{"formula": "a-In-Ga-O (cation ratio In:Ga = 2:1)", "case": "O atom (bonded to 1 In and 2 Ga; 2.53 Å from the defect) at interstitial H (charge -1; as H on metal; nearest metals Ga at 1.6 Å, In at 2.5 Å, In at 2.8 Å, In at 3.0 Å and Ga at 3.2 Å)", "xc": "LAK on r2SCAN geometries", "remark": "such values missed their lab check; a learned potential made the glass; usually not the lowest form at this charge; the sign means little, as η is near 1", "electric quadrupole coupling constant C_Q of the O-17 nucleus [MHz]": -5.10}
{"formula": "amorphous InGaZnO_x (In/Ga/Zn molar ratio 4/2/3)", "case": "O atom (bonded to 3 In and 1 Zn; 3.10 Å from the defect) at an O vacancy with one H 3.7 Å away (charge -1; as H on metal; the missing O was bonded to 1 In, 1 Ga and 2 Zn; the metals nearest to the vacant site are Zn at 1.6 Å, In at 2.0 Å, In at 2.2 Å, Zn at 2.3 Å and Ga at 3.0 Å)", "xc": "HSE06 on r2SCAN geometries", "remark": "such values missed their lab check; a learned potential made the glass; it may ionize in a larger cell; metals trap two of the electrons, and in HSE06 such forms are almost never as stable as charge +1", "electric quadrupole coupling constant C_Q of the O-17 nucleus [MHz]": 2.81}
{"formula": "a-In-Zn-O (cation ratio In:Zn = 1:1)", "case": "O atom (bonded to 2 In and 2 Zn; 3.34 Å from the defect) at an O vacancy holding one H (charge +1; as H on metal; the missing O was bonded to 1 In and 2 Zn; nearest metals Zn at 1.8 Å, In at 2.1 Å, Zn at 2.4 Å, Zn at 3.4 Å and Zn at 3.5 Å)", "xc": "LAK on r2SCAN geometries", "remark": "such values missed their lab check; a learned potential made the glass; the structure isn't a minimum in HSE06", "electric quadrupole coupling constant C_Q of the O-17 nucleus [MHz]": 2.61}
{"formula": "amorphous InGaZnO_x (In/Ga/Zn molar ratio 2/1/3)", "case": "O atom (bonded to 4 Zn; 3.03 Å from the defect) at interstitial H (charge +1; as a hydroxyl; nearest metals Ga at 2.4 Å, In at 2.5 Å, Zn at 2.6 Å, Zn at 2.7 Å and In at 3.2 Å)", "xc": "HSE06 on r2SCAN geometries", "remark": "such values missed their lab check; a learned potential made the glass; includes a lasting rearrangement of the glass", "electric quadrupole coupling constant C_Q of the O-17 nucleus [MHz]": 1.76}